Zr3NbC4 in R-3m by the RPA on formation and cohesion (on r²SCAN's orbitals) -> RPA atomization energy per atom 7.59 eV/atom
ZrTi2Ni in Cmcm by the RPA on formation and cohesion (on r²SCAN's orbitals) -> RPA atomization energy per atom 5.03 eV/atom
CaPd2As in Pnma by the RPA on formation and cohesion (on r²SCAN's orbitals) -> RPA atomization energy per atom 3.72 eV/atom
gray selenium by the RPA on formation and cohesion (on r²SCAN's orbitals) -> RPA atomization energy per atom 2.37 eV/atom, ΔE_f^RPA 0.00 eV/atom; vs measured: cohesive energy 56.7 kcal/mol, or 2.46 eV per atom; Se (amorphous): formation enthalpy 1.2 kcal/mol, or 0.052 eV/atom (298 K, glassy)
Cu2SiS3 in Cmc21 by the RPA on formation and cohesion (on r²SCAN's orbitals) -> RPA atomization energy per atom 3.77 eV/atom, ΔE_f^RPA -0.58 eV/atom
Sr2Ta5O9 in P4/mmm by the RPA on formation and cohesion (on r²SCAN's orbitals) -> RPA atomization energy per atom 6.85 eV/atom, ΔE_f^RPA -2.76 eV/atom
SiSeS in P21/c by the RPA on formation and cohesion (on r²SCAN's orbitals) -> RPA atomization energy per atom 3.83 eV/atom, ΔE_f^RPA -0.64 eV/atom
Ag2HgSiTe4 in I-42m by the RPA on formation and cohesion (on r²SCAN's orbitals) -> RPA atomization energy per atom 2.52 eV/atom, ΔE_f^RPA -0.11 eV/atom